As1 Ga2 In1 N2 (Imm2, No. 44) by HISS → density of states within about 0.4 eV of the Fermi energy 0.055 states/eV per atom